Simulation summary

Within DFT-r2SCAN, interstitial H near the interfaces of HfO$_2$ on an interfacial SiO$_2$ layer on Si(110) (2.7 Å into the amorphous SiO2 from interface 3, the second interface of SiO2 with HfO2, bonded to 1 O at charge +1, bonded to 2 Hf at charge -1) (remark: one site in one model; shallow levels aren't counted; its depth differs with its charge) is found to have a charge state of lowest formation energy with E$_F$ at the silicon valence band edge of 1 e and a stable charge q with the Fermi energy at the bottom of the Si conduction band of -1 e.
Within optB88-vdW on rev-vdW-DF2 geometries, an ordered monolayer of the phosphonic acid C18H39O3P (R-PO(OH)2 → RPO3H* + ½ H2, R = octadecyl) on bare Ta(110) (3.72 molecules per nm², 2 per cell) (remark: this kind of calculation missed its lab check; such changes were mostly too negative; noisy by about 0.05 eV) is found to have a work function change upon coating of -2.31 eV.
Within RPBE//PBE0-D3(BJ), the gas-phase reaction CH3CH(CH3)NC(CH3)NC(CH3)CH3 → CH3C(CH3)NC(CH3)N + CH3CHCH3 (remark: not checked against measurements) is found to have a heat of reaction, ΔH, at 298 K of 255.3 kJ mol⁻¹.
Within LAK on r²SCAN geometries, a Zn atom (neighbours O at 1.89, 1.91 and 1.93 Å; nearest metal Ga at 2.97 Å; 2.3 Å from the defect) at an O vacancy (charge +1; the missing O was bonded to 1 Ga and 2 Zn; nearest metals Ga at 1.9 Å, Zn at 2.3 Å, Zn at 2.5 Å, Ga at 3.3 Å and Ga at 3.5 Å) in Ga-Zn-O in the amorphous phase (Ga:Zn at. ratio 5:1) (remark: not checked against measurements; a learned potential made the glass; the isotropic part lacks core polarization; this form is never the stable one in HSE06) is found to have a ⁶⁷Zn Fermi contact coupling constant of 19.4 MHz, a ⁶⁷Zn hyperfine principal value (smallest in magnitude) of 16.1 MHz, a ⁶⁷Zn hyperfine principal value (intermediate in magnitude) of 16.4 MHz and a largest-magnitude principal value of the ⁶⁷Zn hyperfine tensor of 25.6 MHz.
Within DFT-r2SCAN, an In atom (bonded to 6 O at 2.13 to 2.40 Å) in amorphous InGaZnO$_4$ generated with a cooling rate of 3 K/ps (defect-free, melt-quenched sample 1) (remark: such values missed their lab check, which had only other elements; a learned potential made the glass) is found to have a ¹¹⁵In quadrupole coupling C_Q (eQV_zz/h) of 155 MHz and an EFG tensor asymmetry of 0.52.
the gas-phase dissociative electron attachment e⁻ + SnMeF2 → SnF2 + CH3⁻ was studied in ωB97M-V//ωB97X-D3(BJ) (remark: not checked against measurements), where its minimum energy thermochemically required for the reaction at 0 K equals 0.71 eV.
The recoil ejection of SiF2 from the surface of pristine Si(100) in the p(2×2) buckled-dimer reconstruction after an uptake of 10.2 F atoms nm⁻² (COM kick to SiF$_2$ along the outward normal, 2 Si-Si bonds to slab, group's Si at depth 1.49 Å from topmost atom, A$_{cell}$ = 1.18 nm², T = 0 K) was studied in DFT-r2SCAN (remark: this method missed its lab check on differences between elements' cohesive energies), where its unrelaxed removal energy of neutral SiF$_2$ (all atoms fixed) equals 3.45 eV.
adsorbed SiH$_3$OCH(CH$_2$N(CH$_3$)$_2$)(CH$_3$) on the Ni/Si-terminated (111) surface of NiSi was studied in rev-vdW-DF2 (remark: this method missed its lab check on binding energies; some starts fell apart, so it may be short-lived), where its harmonic ΔG$_{ads}$ at 200 °C, 10 Pa equals 0.27 eV, its harmonic ΔG$_{ads}$ at 300 °C, 10 Pa equals 0.55 eV and its harmonic ΔG$_{ads}$ at 400 °C, 10 Pa equals 0.83 eV.
Technetium substituting for silicon in zinc-blende Si$_{0.5}$Ge$_{0.5}$ (atomically ordered alloy, net magnetization 2 μB/cell (q = +1), 1 μB/cell (q = 0)) was studied in HISS (remark: such values missed their lab check), where its classical (Franck-Condon) emission energy for radiative electron capture at charge +1 equals 1.01 eV, its vertical photoionisation energy for electron release from charge state 0 equals 1.18 eV, its vertical optical emission energy, defect to valence band, charge 0 before capture equals 0.17 eV and its vertical photoionization energy for hole emission from charge state +1 equals 0.34 eV.
Within DFT-r2SCAN, Ca3Rh8B6 (space group Fmmm) (r2SCAN structure, axes a < b < c) is found to have a mean Fermi velocity v$_F$ of 4.90 ×10⁵ m/s.
Within ωB97M-V/SMD//B3LYP-D4 with no outer waters, [Pd(C$_3$H$_4$N$_2$)(OH)(H$_2$O)$_2$]⁺(aq) (square planar, singlet, ligand bound by 1 ring N, protonated at ring N; ligand, in any protonation state: pyrazole) is found to have a highest occupied orbital eigenvalue ε$_H$ of -9.663 eV, a LUMO level (possibly a diffuse orbital) of 0.069 eV, an implicit solvation energy of -292.2 kJ mol⁻¹ and a dipole moment (origin at the center of mass) of 7.77 D.
an N dangling bond (backed by two Si) near the interface of Si3N4 on Si(001) (1.6 Å into the amorphous Si3N4 from interface 1, total charge +1, reaction: N-H + H in a bond of the channel → bare N + H2) was studied in HISS + transition-state theory with a kT/h prefactor (remark: one path at one site in one model; the atom ends bonded to another, not bare; not checked against measurements), where its log10 k$_r$ (s⁻¹, ZPE-corrected, T = 125 °C) equals -3.7 and its log10 k$_r$ (s⁻¹, ZPE-corrected, T = 400 °C) equals 3.3.